Simulation summary

1. delafossite CuInO2 [R-3m, #166]: r2SCAN (remark: doubtful) orientationally averaged electronic relative permittivity εr,∞ 4.990, orientationally averaged refractive index in the long-wavelength limit 2.234
2. Ti2CaSrO6 [Pmc21, #26]: HSE06 computed minimum vertical band gap 3.949 eV
3. chalcopyrite CuAlSe2 [I-42d], +2% biaxial strain in the (100) plane: PBEsol ΔE vs. the undeformed cell 4.373 meV atom⁻¹, mean in-plane stress σ∥ (positive = tensile) 1.627 GPa
4. TiNa2TeO6 [R3, #146]: r2SCAN orientationally averaged electronic relative permittivity εr,∞ 3.579, orientationally averaged refractive index in the long-wavelength limit 1.892, birefringence Δn (ne − no) -0.353
5. LiRuF6 [P312], +2% biaxial strain in the (11-20) plane: HSE06 lowest ω_opt(Γ) (< 0 if imaginary) 109.7 cm⁻¹
6. Ir2ZrSSe5 [Cm, #8], at 3 GPa: rVV10 (remark: without LO-TO splitting) maximum zone-center phonon frequency (no LO-TO splitting) 318 cm⁻¹
7. NaAlS2 [R-3m]: AM05 electron effective mass 0.24 m_0
8. InScHf [P4/nmm, #129]: rMS-RPBEl density of states within about 0.2 eV of the Fermi energy 0.896 states/eV per atom
9. CuZnSi [F-43m, #216]: HISS+SOC density of states within about 0.2 eV of the Fermi energy 0.247 states/eV per atom, mean magnitude of the group velocity on the Fermi surface 12.71 10⁵ m/s
10. Pt3Cs2Te4 [Fmmm, #69]: PBEsol bulk modulus 18 GPa
11. Nd2PtPdP2 [P-6m2], on the lattice of La2PtPdP2: PBEsol spin polarisation near the Fermi level 92.17 %, highest spin moment of any atom 3.203 μB
12. BaSe3 [Cmcm, #63]: PBEsol ΔEf -1.00 eV atom⁻¹